Q: What does HSE06@PBE give for the (100) surface plane of ZnSiO₃ (space group C2/m) (11.8-Å-thick slab)?
A: The calculated energy band gap is 3.3 eV.

Task: estimate the PBEsol result for perovskite MnCaO₃ (space group Pnma) (remark: not the ground state).
Answer: V/N 10 A^3/atom

Task: estimate the PBE result for ZrHfO₄ (space group P2₁).
Answer: unit-cell parameter a 5.165 Å, lattice parameter b 5.218 Å and lattice parameter c 5.351 Å

Q: What does BLYP give for the (110) surface plane of Pt₂CoFe (space group Pmmm) (8.7-Å-thick slab) (remark: doubtful: it includes the strain energy of another functional's geometry)?
A: The surface energy is 1.3 J/m^2.

Task: estimate the LDA result for the (100) surface plane of Ag₂Y (space group I4/mmm) (5.4-Å-thick slab).
Answer: average DOS within approximately ±0.2 eV of the Fermi level 0.806 states/eV per atom

Q: What does HSE06 give for a sheet of MoSTe (space group R3m) (2-layer)?
A: The calculated minimum vertical band gap is 0.692 eV.

Task: estimate the LDA result for a neutral Al-on-Mg antisite in Al₃Mg (space group Cmmm) (32 atoms per supercell) (remark: doubtful: the k-mesh, or the interpolation on it, may be too coarse).
Answer: average DOS within approximately ±0.4 eV of the Fermi level 0.351 states/eV per atom

Q: What does PBE give for the (100) surface plane of CoTiSi (space group Pnma) (12.2-Å-thick slab)?
A: The surface energy is 2.7 J/m^2.

Task: estimate the r2SCAN result for a Sn atom occupying a P lattice site in In₄PAs₂Sb (space group P3m1) (1/4 substitution).
Answer: unit-cell parameter a 4.366 Å, lattice parameter c 14.51 Å, mean dopant–neighbour distance over the 4 closest atoms 2.746 Å and relative change in volume per atom 1.725 %

Task: estimate the PBE result for Al₅P₃Sb₂ (space group R3m).
Answer: unit-cell parameter a 4.090 Å and lattice parameter c 50.38 Å

Task: estimate the rev-vdW-DF2 result for a sheet of Ga₃In₃S₂Se₄ (space group Cm) (2-layer).
Answer: VBM depth below vacuum 5.9 eV

Task: estimate the r2SCAN result for the (001) surface plane of scheelite-type MoPbO₄ (9.0-Å-thick slab).
Answer: CBM depth below vacuum 4.3 eV

Q: What does PBE give for the (010) surface of Hf2Ti7 (space group Amm2) (6.8 Å film)?
A: The average DOS within approximately ±0.2 eV of the Fermi level is 1.911 states/eV per atom.

Task: estimate the PBEsol result for the (112̄0) surface plane of MoTaN₂ (space group P3m1) (4.6-Å-thick slab).
Answer: average DOS within approximately ±0.2 eV of the Fermi level 0.401 states/eV per atom

Q: What does r2SCAN give for the (010) surface plane of InSc₄N₅ (space group Immm) (4.5-Å-thick slab)?
A: The surface energy is 1.2 J/m^2.

Task: estimate the PBEsol result for a neutral Ni vacancy in CaF2-type NiSi₂ (24-atom host supercell, Si-rich regime).
Answer: formation energy 1.1 eV

Task: estimate the PBE result for the (101̄0) surface plane of CoRh (space group R3̄m) (5.3-Å-thick slab).
Answer: E_vac − EF 4.6 eV

Task: estimate the PBE+D3(BJ) result for a sheet of 12R-PbI₂ (1-layer).
Answer: CBM depth below vacuum 3.7 eV

Task: estimate the HSE06@PBE result for the (100) surface plane of Ag₂Se (space group Cmcm) (4.6-Å-thick slab).
Answer: VBM depth below vacuum 6.2 eV

Task: estimate the r2SCAN result for a neutral As vacancy in ZB GaAs (32-atom host supercell, Ga-rich regime) (remark: doubtful).
Answer: formation energy 3.0 eV

Task: estimate the r2SCAN+D3(BJ) result for a sheet of 1T-SnSe₂ (space group P3̄m1) (4-layer).
Answer: VBM depth below vacuum 6.3 eV

Task: estimate the vdW-DF-cx result for a sheet of MoSSe (space group P3̄m1) (5-layer) (remark: doubtful).
Answer: CBM depth below vacuum 4.5 eV

Q: What does LDA give for the (100) surface plane of Al₄TaTi (space group P2/m) (18.1-Å-thick slab)?
A: The surface energy is 2.0 J/m^2.

Q: What does revPBE+D3(BJ) give for a Cd atom occupying a Ga lattice site in AlGaP₂ (space group P4̄m2) (1/8 substitution) (remark: doubtful: it includes the strain energy of another functional's geometry)?
A: The substitution energy is 1.8 eV.